DFT results

According to DFT-LDA, a neutral Te vacancy (V_Te) (next to 4 Bi and 2 Sb) in ordered BiSbS0.5Te2.5 (P-1) (30-atom cell, chemical potentials of the pure elements) (remark: doubtful: it includes the strain energy of another functional's geometry) has an E_f of 1.58 eV.
At the GGA-PBE level, wolframite-type O4ScTa (P2/c) shows a calculated smallest direct gap of 4.070 eV.
According to GGA-PBEsol, substitutional Pb on the Al site (Pb_Al) (next to 3 As and 1 P) in ordered AlP0.5As0.5 (R3m) (biaxially strained by +0.5% in the (0001) plane ({111} in cubic notation), substituted fraction 1/14) has a substitution energy E_sub of 2.29 eV.
At the GGA-PBEsol level, BaTiO3 (Pmm2) (under +0.8% of biaxial strain in the (100) plane) shows a cell length a of 3.934 angstrom, a cell length b of 3.987 angstrom and a lattice constant c of 4.077 angstrom.